First-principles data

Compound  System  Method  Remark  Energy of mixing from MgSn3O4 and MgGe3O4 as such sheets [meV/atom]
MgSn2GeO4  sheet  MACE-MPA-0 (machine-learned potential)  doubtful: the cell and its end members may not have kept one structure  11.39